- monoclinic ZrO₂ in P2₁/c, complex formed by a Ga-on-Zr substitution and a Ta-on-Zr substitution, charge -1, spin 1/2, about C1 symmetry, nucleus: Ta with 7 O at 2.02 to 2.22 Å, part of the defect and with the most spin: hybrid DFT (HSE06) (remark: transition-metal guests' couplings missed their lab check; much of the isotropic part may be the PAW potential's error; the PAW potential made test molecules' isotropic parts too large; the orbital term is left out, and may be large; the isotropic part lacks core polarization; in a test radical the isotropic part was over 25% off the all-electron value) principal ¹⁸¹Ta HFCC (lowest in magnitude) -263 MHz, A(¹⁸¹Ta) principal component (intermediate in magnitude) -461 MHz, ¹⁸¹Ta hyperfine tensor principal value of largest magnitude -501 MHz
- HfO2 in Pca21, Ta on Hf's site next to Y on Hf's site, charge -1, spin 1/2, about C1 symmetry, nucleus: Ta with 7 O at 1.95 to 2.29 Å, part of the defect and with the most spin: hybrid DFT (HSE06) (remark: transition-metal guests' couplings missed their lab check; much of the isotropic part may be the PAW potential's error; the PAW potential made test molecules' isotropic parts too large; the electron may be partly the host's own; the orbital term is left out, and may be large; the isotropic part lacks core polarization; in a test radical the isotropic part was over 25% off the all-electron value) principal ¹⁸¹Ta HFCC (lowest in magnitude) -398 MHz, A(¹⁸¹Ta) principal component (intermediate in magnitude) -408 MHz, ¹⁸¹Ta hyperfine tensor principal value of largest magnitude -632 MHz